Simulation summary

Sn4Cd3PbSe2Te6 (space group Pm) by PET-OMAD-S (machine-learned potential) => formation energy -0.3 eV/atom
BaAgBiTe3 (space group No. 11) by r2SCAN => formation energy -0.8 eV/atom
CBr3F (space group No. 62) by r2SCAN+D3(BJ) => formation energy -0.5 eV/atom
Ti5Ga (space group No. 65) by r2SCAN (remark: doubtful: it includes the strain energy of another functional's geometry) => formation energy -0.2 eV/atom
ScTaMoIr (space group No. 216) by RPA@PBEsol (remark: doubtful: it includes the strain energy of another functional's geometry) => formation energy -0.5 eV/atom
CaCu6Ge2 (space group No. 123) by rMS-RPBEl (remark: doubtful: it includes the strain energy of another functional's geometry) => formation energy -0.2 eV/atom
Li2HgGeS3Se (space group No. 1), ordering with P1 symmetry, 50% of pairs unlike by PBEsol => formation energy -0.7 eV/atom
Mg2CdCo4O7 (space group R3m) by r2SCAN => formation energy -1.6 eV/atom